Computed values

PBE run on Tb₃Al (#221), uniaxial strain ∥ [111]: -1% finished: cell length a = 4.728 Å, crystal density = 7.917 g/cm3, average nearest-neighbor distance = 3.330 Å, d_min(Al–first shell) = 3.330 Å, largest Al–ligand distance in the first coordination shell = 3.356 Å, mean ε_trans = 0.135 %